When WTe2 [P-62c, No. 190] is calculated with r²SCAN+D4, the density is 8.93 g/cm³ and the energy above competing phases is 48 meV/atom. When WTe2 (orthorhombic, Pmn21) is measured, the density is 9.43 g/cm³ (298 K).
We ran DFT-r2SCAN on Na2NbSi4O11 [I4/m, No. 87] and found that its formation energy is -2.83 eV/atom.
When Hf8N [P2/m] is calculated with DFT-r2SCAN, the net magnetic moment is 0.00 μB/atom.
When the (210) surface of VO2F [P21/c] is calculated with r²SCAN+rVV10, the surface energy is 0.32 J/m2.
When the (010) Al2Te2S surface [Cc, No. 9] is calculated with r²SCAN+rVV10, the ionization energy is 5.78 eV.
When GdSn2TaV8O28 [P21, No. 4] is calculated with DFT-r2SCAN, the formation energy is -2.55 eV/atom.
When Th2N2H [P-3m1, No. 164] is calculated with DFT-r2SCAN, the shear modulus is 21 GPa and the Young's modulus is 59 GPa.
When ordered In0.5Ga0.5Sn [I-42d, No. 122] (face: (0 0 1)) is calculated with r²SCAN+rVV10, with faces that a learned potential relaxed and DFT didn't, the formation energy of a 5 nm particle, from slabs that a learned potential relaxed and DFT didn't is 0.232 eV per atom.
We ran DFT-r2SCAN on Ti3WAl2 [P-3m1, No. 164] and found that its calculated band gap is 0.00 eV.
When PrAlO3 [R-3c] (ion: Cu, by: interstitial, directions: 1) is calculated with a search for hops corrected in HSE06 (with a learned potential, which alone relaxed some or all structures), the migration barrier for interstitial Cu along the easiest path, by HSE06 is 1.16 eV.
When Ti3BN [Cmcm, No. 63] is calculated with DFT-PBEsol, the density is 4.96 g/cm³, the energy above competing phases is 70 meV/atom and the states at Fermi level is 0.75 per eV per atom.
We ran r²SCAN+rVV10 on Be2WO4N3F2 [Cmc21, No. 36] and found that its volume is 13.6 Å³/atom.
We ran DFT-r2SCAN on Zr3Al2 [P42/mnm, No. 136] and found that its density is 5.31 g/cm³, its energy above competing phases is 37 meV/atom, its cohesive energy is 5.29 eV/atom and its states at Fermi level is 0.96 per eV per atom. Measurements on it find a density of 5.34 g/cm³ (X-ray density).
We ran DFT-r2SCAN on K2ZnGeO4 [Pca21] and found that its shear modulus is 27 GPa and its Young's modulus is 71 GPa.
When Hf18Te17 [P4mm, No. 99] is calculated with r²SCAN+D3, the exfoliation energy is 32.8 meV/Å² and the exfoliation energy without the dispersion term is 7.2 meV/Å².
We ran DFT-r2SCAN on Ti12Co14Al33 [P4/mmm, No. 123] and found that its formation energy is -0.51 eV/atom.
We ran DFT-r2SCAN on Tl2CS3 [C2/c] and found that its electronic permittivity by r2SCAN is 7.17.
When Cs3ThRu4Si2P2 [P4/nmm, No. 129] is calculated with r²SCAN+rVV10, the density is 4.68 g/cm³, the energy above competing phases is 12 meV/atom, the cohesive energy is 5.08 eV/atom and the states at Fermi level is 0.50 per eV per atom.
We ran r²SCAN+rVV10 on Ca3TeSe2 [Pmmn] and found that its volume is 27.8 Å³/atom.
We ran DFT-r2SCAN on Li3Cu(SO4)2·2H2O [P1] and found that its density is 2.48 g/cm³, its energy above competing phases is 31 meV/atom and its cohesive energy is 4.16 eV/atom.
When HfV2O7 [R-3m, No. 166] is calculated with DFT-HSE06, the calculated band gap is 4.04 eV.
When V2W8Mo2O35 [P-1, No. 2] is calculated with r²SCAN+rVV10, the net magnetic moment is 0.00 μB/atom.
When TlCa2Mo2ReO12 [P2/c] is calculated with DFT-r2SCAN, the density is 5.45 g/cm³, the energy above competing phases is 20 meV/atom and the cohesive energy is 5.65 eV/atom.
When Pb2InTe2Br [Cmcm] is calculated with DFT-HSE06 (remark: without spin-orbit coupling), the calculated band gap is 0.19 eV.
We ran DFT-r2SCAN on thortveitite-type Mg2As2O7 and found that its density is 3.97 g/cm³, its energy above competing phases is -3 meV/atom and its cohesive energy is 4.69 eV/atom. As measured, it has a density of 4.004 g/cm³ (thortveitite type, X-ray density).
We ran DFT-r2SCAN on Sc5Pd4Pt5ZnSn4 [Imm2, No. 44] and found that its volume is 17.9 Å³/atom.
We ran DFT-r2SCAN on BiO2 [F-43m, No. 216] and found that its formation energy is -0.99 eV/atom.
When ordered AlSe0.5S0.5 [R3m, No. 160] is calculated with the study of doping limits (r²SCAN+rVV10, against HSE06's band edges), the p-type doping limit above the valence-band top is -0.06 eV and the higher doping limit is -0.06 eV.
When the (210) BSBr surface [Pca21, No. 29] is calculated with r²SCAN+rVV10, the surface energy is 0.24 J/m2.
We ran DFT-HSE06 on Ga2B2O5 [C2/c, No. 15] and found that its net magnetic moment is 0.00 μB/atom.
When KGd2H2S2 [R-3m, No. 166] is calculated with DFT-r2SCAN, the volume is 20.2 Å³/atom.
When PbLaBi10OSe8 [Cm, No. 8] is calculated with r²SCAN+rVV10, the calculated band gap is 0.00 eV.